{"compound": "β-ZrF4(100) with one added ZrF4 unit", "system": "reaction Zr* + 4 F* + 4 CF3COOH(g) → Zr(CF3COO)4(g) + 4 HF(g) at the added Zr atom (originally bonded to 6 F), 1.54 nm² cell", "method": "rev-vdW-DF2//r2SCAN+rVV10", "remark": "r2SCAN+rVV10 missed its lab check on which materials etch", "total reaction energy per atom removed [eV]": 2.36}
{"compound": "O vacancy holding one H in amorphous In-Si oxide (In:Si = 5:1)", "system": "averaged across sites, E_F at the CBM, relative to half the O2 and half the H2 energies", "method": "HSE06", "remark": "a learned potential made the glass; not checked against measurements", "energy of formation for charge state +1 [eV]": 2.93}
{"compound": "the aqueous cleavage of the Zr-O bond of Zr(OSiH3)2(OH)-OSiH3 (a cluster model of a silicate of Zr) by HCl", "system": "3 further explicit waters, etchant at 1 mol/L, its parts already together, a path on which the metal first binds the new group", "method": "r2SCAN-D4/SMD//B3LYP-D4", "remark": "this method missed its lab check; the change with temperature is unreliable; B3LYP-D4 and ωB97M-V disagree, so the saddle may be misplaced; the metal has fewer neighbors than in many solids, so may react far more easily than its film; the metal may hold too few waters; ωB97M-V's barriers on metals are below measured ones; forms with a further bridge, which can be much lower, were left out", "log10 of the per-bond transition state theory rate in s⁻¹ at 80 °C with 1 M preformed etchant complex": 3.6}
{"compound": "Pd2Al3", "space_group": "P-3m1", "system": "free-standing 3 nm thick (10-10) film, 25 atomic layers, both faces Al-terminated, 300 K, current along [1-210]", "method": "PBEsol on rescaled r2SCAN geometries", "remark": "not checked against measurements", "ballistic conductance per unit width for a Fermi level shift of -0.2 eV [G₀/nm]": 19.8, "ballistic conductance per unit width for a Fermi level shift of -0.1 eV [G₀/nm]": 19.4, "ballistic conductance per unit width for a Fermi level shift of +0.1 eV [G₀/nm]": 18.7, "ballistic conductance per unit width for a Fermi level shift of +0.2 eV [G₀/nm]": 20.0}
{"compound": "ordered Mg0.5Zn0.5O", "space_group": "Pmc2_1", "system": "Ba_{Zn} defect, ordered compound, μ_i set to the pure elements", "method": "HSE06", "remark": "not checked against measurements", "defect formation enthalpy with the Fermi energy at midgap [eV]": -0.25, "stable charge state q at midgap E_F [e]": 0.00, "E_form at the VBM (q = +1) [eV]": -0.48, "E_form at the VBM (q = 0) [eV]": -0.25}
{"compound": "reaction Ru(Me-amd)2(CO)2* → Ru(Me-amd)2(CO)* + CO* on Ru(0001) precovered with 13.2 Al per nm²", "system": "1.59 nm² cell, Me-amd: N,N'-dimethylacetamidinate", "method": "harmonic transition-state theory on optB88-vdW//rev-vdW-DF2", "remark": "the same calculation in rev-vdW-DF2 missed its lab check on clean surfaces' barriers; the surface itself rearranges; the search may have missed a lower arrangement of the layer; may be too fast, as any rise to the separated fragments isn't counted", "log10 of the forward rate constant in s⁻¹ at 200 °C": -6.8, "log10 of the forward rate constant in s⁻¹ at 300 °C": -4.0, "log10 of the forward rate constant in s⁻¹ at 400 °C": -2.1, "log10 of the reaction probability per gas-surface collision at 300 °C": -8.6}
{"compound": "Si", "space_group": "Fd-3m", "system": "O_Si at a Lomer edge dislocation, Burgers vector 1/2⟨110⟩, line along ⟨110⟩, glide plane (001), core structure: 5/7 ring, one defect per 15.4 Å of line", "method": "HSE06 on r2SCAN geometries", "remark": "the same calculation in r2SCAN missed its lab check; the crystal between the cell's cores is strongly sheared", "segregation energy to the dislocation for charge state 0, sign chosen so that positive means attraction [eV]": 1.71}
{"compound": "unpassivated germanium (100) in the p(2×2) tilted-dimer structure", "system": "surface Ge atom (bonded to 3 Ge, and to N of the adsorbate; 0.5 Å below the adsorbate-free surface's top heavy atom; one of 2 alike) beside intact adsorbed Sn(NMe2)4, coverage 0.78 × 10¹⁴ cm⁻²", "method": "r2SCAN+rVV10", "remark": "at best metastable, as a reacted form is lower", "minimum bond distance r_min(Ge–Ge) [Å]": 2.47, "longest Ge-Ge bond distance [Å]": 2.54, "Ge–N bond length to the adsorbate [Å]": 2.05}
{"compound": "uncovered (110) face of copper", "system": "surface Cu atom (bonded to 7 Cu, and to Cl of the adsorbate; 0.1 Å above the adsorbate-free surface's top heavy atom; one of 4 alike) beside the adsorbed product of the step MoCl5 → MoCl4* + Cl*, coverage 0.93 × 10¹⁴ cm⁻²", "method": "RPBE ΔSCF on r2SCAN+rVV10 geometries", "remark": "its lab check passed, but had no case like this; the product may have lower forms", "E_B(Cu 2p3/2) (E_F = 0, calibrated to one experimental line) [eV]": 932.44, "Cu 2p3/2 BE shift from the substrate signal [eV]": -0.37}
{"compound": "interstitial H near the interface of amorphous Al2O3 on ZnO(11-20)", "system": "1.8 Å from interface 1 in a-Al2O3, bonded to 1 O for q = +1 and to 1 Al for q = -1", "method": "r²SCAN", "remark": "one site in one model; shallow levels aren't counted", "charge state stable throughout the band gap of ZnO [e]": 1}
{"compound": "zinc blende InSb", "system": "Re_{In} defect", "method": "r2SCAN+rVV10 with HSE06 band edges", "remark": "this method missed its lab check", "most positive thermodynamically stable charge state [e]": 1, "lowest stable charge state q [e]": 0.00}
{"compound": "gaseous Ga(NH2)", "system": "name: amidogallium", "method": "G0W0@ωB97X-D3(BJ)//ωB97X-D3(BJ)", "ionisation energy of occupied level 1, counted from the highest, degenerate levels grouped [eV]": 9.0}